Computed values

| formula | system | theory | Sn-C distance (breaking bond) [angstrom] | Mayer bond order (MBO) of the Sn–C bond being broken | Si-H distance (breaking bond) [angstrom] | Mayer bond order (MBO) of the Si–H bond being broken | Sn-H distance (forming bond) [angstrom] | Mayer bond order of the developing tin–hydrogen bond |
|---|---|---|---|---|---|---|---|---|
| transition state for the gas-phase ligand-exchange reaction SnH2(CH3)2 + SiH4 → SnH3(CH3) + SiH3CH3 | singlet path | ωB97X-D3(BJ) | 2.53 | 0.39 | 1.59 | 0.56 | 1.91 | 0.34 |